Simulation summary

We ran r2SCAN+rVV10 on a Ta2N (11-2-1) (P-31m)/LiZn (110) (Fd-3m) junction and found that its work of separation is 2.45 J/m², its shortest distance across is 2.04 Å and its contact potential is 0.45 eV.
We ran r2SCAN+rVV10 on a ZrB2 (0001) (P6/mmm)/Bi2OS2 (001) (P4/nmm) junction (remark: this method failed a lab check: work of separation) and found that its work of separation is 3.45 J/m².
When a HfMo2 (110) (Fd-3m)/CuInS2 (110) (I-42d) junction is calculated with r2SCAN+rVV10 (remark: this method failed a lab check: work of separation), the work of separation is 3.11 J/m².
We ran r2SCAN+rVV10 on a SrHg (100) (Pm-3m)/CoSi (100) (P2_13) junction and found that its work of separation is 1.89 J/m², its shortest distance across is 2.87 Å and its contact potential is -1.63 eV.